Calculated properties

When HfSiO₄ (I4₁md, no. 109) is calculated with r2SCAN (remark: doubtful: the cell and its end members may not have kept one structure), the energy of mixing from SiO2 and HfO2 in the P42/mnm structure is 174.5 meV/atom.